Computed values

The reaction HfCl4 → HfCl3* + Cl* (dissociative adsorption) on bare α-quartz SiO2(0001), closed by siloxane bridges (lateral cell area of 1.44 nm²) was studied in r2SCAN+rVV10 (remark: the saddle may be that of another motion), where its zero-point correction to the activation barrier (from the adsorbed state) equals -0.02 eV and its zero-point correction to the transition-state energy (relative to the separated reactants) equals -0.01 eV. The reaction N-H* + N-SiH3* → (N)2SiH2* + H2 (later ligand exchange; following N-H* + SiH3(NiPr2) → N-SiH3* + HNiPr2; the grafted Si is bonded to one NH of the surface) on β-Si3N4(0001) with 6.0 surface NH2 and 6.0 surface NH species per square nanometre (lateral cell area of 1.50 nm²) was studied in r2SCAN+rVV10, where its zero-point correction to the activation barrier equals -0.04 eV and its zero-point correction to the reaction energy (to the separated products) equals -0.20 eV. Within r2SCAN+rVV10, the reaction SiH4(g) + Cl* → SiH3* + HCl(g) (exchange with a surface group; the two bonds swap partners) at a surface Si atom on Cl-terminated Si(001)-(2×1) (lateral cell area of 2.36 nm²) (remark: other bonds change too) is found to have a zero-point correction to the activation barrier (from the adsorbed state) of -0.05 eV, a zero-point correction to the transition-state energy (relative to the separated reactants) of -0.02 eV and a zero-point correction to the reaction energy (from the separated reactants to the separated products) of -0.01 eV. The reaction CH3* + H* → CH4(g) (recombinative desorption) at the two atoms of the upper terrace's last dimer (Ge-CH3 and Ge-H) on otherwise clean Si(001)-2×1 with rebonded SB steps (4.73 nm² cell) was studied in r2SCAN+rVV10 (remark: other bonds change too; the steps were kept buckled, though a level form with spins is lower in some methods; the surface rearranged as it relaxed), where its zero-point correction to the activation barrier equals -0.10 eV. The reaction PH3(g) → PH2* + H* (dissociative adsorption; PH2 goes to the Al atom and H to the As atom) at two bonded surface atoms (bare Al and bare As) on bare AlAs(110) (lateral cell area of 1.36 nm²) was studied in r2SCAN+rVV10, where its zero-point correction to the activation barrier (from the adsorbed state) equals -0.12 eV, its zero-point correction to the transition-state energy (relative to the separated reactants) equals -0.04 eV, its zero-point correction to the adsorption energy before reaction equals 0.08 eV and its zero-point correction to the reaction energy (from the separated reactants to the product) equals 0.03 eV. Within r2SCAN+rVV10, the reaction SiH4(g) + Cl* → SiH3* + HCl(g) (exchange with a surface group; the two bonds swap partners) at a surface Ge atom on Cl-terminated Ge(001)-(2×1) (lateral cell area of 2.56 nm²) is found to have a zero-point correction to the activation barrier (from the adsorbed state) of -0.07 eV, a zero-point correction to the transition-state energy (relative to the separated reactants) of -0.02 eV, a zero-point correction to the adsorption energy before reaction of 0.05 eV and a zero-point correction to the reaction energy (from the separated reactants to the separated products) of -0.01 eV. The reaction N (adatom) + Sb (top layer) → N (top layer) + Sb (adatom) (an adatom's exchange into the top layer) on clean Si(001)-2×1 terminated by a monolayer of Sb (lateral cell area of 2.36 nm²) was studied in r2SCAN+rVV10, where its zero-point correction to the activation barrier (from an intermediate) equals -0.02 eV and its zero-point correction to the reaction energy equals 0.03 eV. The reaction GeH4(g) → GeH3* + H* (dissociative adsorption; GeH3 goes to the C atom and H to the Si atom) at the two atoms of one dimer (bare Si and bare C) on 2×1 reconstruction of the clean Si(001) surface (lateral cell area of 2.36 nm²) was studied in r2SCAN+rVV10, where its zero-point correction to the activation barrier (from the adsorbed state) equals 0.00 eV, its zero-point correction to the transition-state energy (relative to the separated reactants) equals 0.02 eV, its zero-point correction to the adsorption energy before reaction equals 0.01 eV and its zero-point correction to the reaction energy (from the separated reactants to the product) equals 0.06 eV. Within r2SCAN+rVV10, the reaction O-H* + Hf(NMe2)4 → O-Hf(NMe2)3* + HNMe2 (first ligand exchange) on hydroxylated MgO(111) (bridging OH coverage 13.1 nm⁻²) (lateral cell area of 0.91 nm²) (remark: crowded by its periodic images) is found to have a zero-point correction to the activation barrier (from the adsorbed state) of -0.09 eV and a zero-point correction to the transition-state energy (relative to the separated reactants) of -0.10 eV.